We ran RPBE//r²SCAN+rVV10 on the reaction Cl(g) → Cl(surface) on bare GaN(10$\bar{1}$0) following chlorine adsorption, 12.2 × 10¹⁴ cm⁻² Cl added (0.99 nm² cell) (remark: not checked against measurements; a rebuilt layer, which a real surface needn't reach) and found that its average ΔE of reaction over the coverage range from zero to the present coverage is -2.28 eV. We ran HSE06//r²SCAN+rVV10 on the reaction O(surface) + F2(g) → 2 F(surface) + 1/2 O2(g) on pristine rutile GeO$_2$(110) after substitution of 2 F for each of 2.8 O/nm² (1.07 nm² cell) (remark: not checked against measurements; sensitive to the slab's thickness) and found that its average ΔE of reaction over the coverage range from zero to the present coverage is -4.50 eV. When the reaction HF(g) → F(surface) + 1/2 H2(g) on silicon (111) surface, initially bare with a (2×2) adatom and rest-atom structure, with 19.5 × 10¹⁴ F atoms/cm² adsorbed (1.53 nm² cell) is calculated with RPBE//r²SCAN+rVV10 (remark: r2SCAN+rVV10 missed its lab check on metals; a rebuilt layer, which a real surface needn't reach), the average ΔE of reaction over the coverage range from zero to the present coverage is -1.20 eV. We ran RPBE//r²SCAN+rVV10 on the reaction HF(g) → HF(surface, split or whole) on diamond(111), with one H on each top C atom, after adsorbing 6.8 HF per nm² (0.88 nm² cell) (remark: r2SCAN+rVV10 missed its lab check on metals; a rebuilt layer, which a real surface needn't reach) and found that its average ΔE of reaction over the coverage range from zero to the present coverage is 0.30 eV and its mean energy change of the reaction on going from 4.6 nm⁻² to this coverage is -0.25 eV. We ran r²SCAN+rVV10 on the reaction Br(g) → Br(surface) on rearranged form of bare C54-TiSi2(001), after adsorbing 5.1 Br per nm² (1.57 nm² cell) (remark: not checked against measurements; a rebuilt layer, which a real surface needn't reach) and found that its average ΔE of reaction over the coverage range from zero to the present coverage is -3.66 eV. We ran HSE06//r²SCAN+rVV10 on the reaction O(surface) + F2(g) → 2 F(surface) + 1/2 O2(g) on bare tetragonal SrTiO$_3$(001), TiO$_2$-ended, after 5.0 O per nm² were each replaced by 2 F (1.21 nm² cell) (remark: not checked against measurements; a rebuilt layer, which a real surface needn't reach; the slab may be too thin) and found that its average ΔE of reaction over the coverage range from zero to the present coverage is -5.49 eV. We ran RPBE//r²SCAN+rVV10 on the reaction HCl(g) → Cl(surface) + 1/2 H2(g) on Cl-covered Rh(100) at a coverage of 13.9 Cl atoms/nm², starting from the clean surface (1.15 nm² cell) (remark: r2SCAN+rVV10 missed its lab check; a rebuilt layer, which a real surface needn't reach; r2SCAN+rVV10's magnetism here may be an artefact) and found that its average ΔE of reaction over the coverage range from zero to the present coverage is -0.03 eV. We ran rev-vdW-DF2//r²SCAN+rVV10 on the reaction 1/2 F2(g) → F(surface) on F-covered Au(100) at a coverage of 17.8 F atoms/nm², starting from the clean surface (1.34 nm² cell) (remark: r2SCAN+rVV10 missed its lab check; a rebuilt layer, which a real surface needn't reach) and found that its average ΔE of reaction over the coverage range from zero to the present coverage is -1.63 eV and its mean energy change of the reaction on going from 11.9 nm⁻² to this coverage is -1.50 eV. We ran rev-vdW-DF2//r²SCAN+rVV10 on the reaction HF(g) → HF(surface, split or whole) on initially bare α-MoO3(010), after adsorbing 10.8 HF per nm² (1.29 nm² cell) (remark: not checked against measurements; a rebuilt layer, which a real surface needn't reach; the slab may be too thin) and found that its average ΔE of reaction over the coverage range from zero to the present coverage is -0.49 eV and its mean energy change of the reaction on going from 7.0 nm⁻² to this coverage is -0.47 eV. When the reaction O(g) → O(surface) on Ge(111) with 1 ML on-top Cl (one per top Ge) and 14.4 O/nm² adsorbed (1.25 nm² cell) is calculated with r²SCAN+rVV10 (remark: this method missed its lab check on metals; a rebuilt layer, which a real surface needn't reach), the average ΔE of reaction over the coverage range from zero to the present coverage is -5.26 eV. We ran rev-vdW-DF2//r²SCAN+rVV10 on the reaction O(surface) + 2 HF(g) → 2 F(surface) + H2O(g) on α-quartz SiO$_2$(0001), F coverage 9.7 nm⁻², following replacement of 2.8 O nm⁻² with 2 F per replaced O (1.44 nm² cell) (remark: not checked against measurements) and found that its average ΔE of reaction over the coverage range from zero to the present coverage is -0.71 eV and its mean energy change of the reaction on going from 2.1 nm⁻² to this coverage is -0.76 eV. We ran RPBE//r²SCAN+rVV10 on the reaction H2S(g) → S(surface) + H2(g) on initially bare Ru(10-10), after adsorbing 1.1 S per nm² (0.92 nm² cell) (remark: r2SCAN+rVV10 missed its lab check; r2SCAN+rVV10's magnetism here may be an artefact) and found that its average ΔE of reaction over the coverage range from zero to the present coverage is -2.25 eV.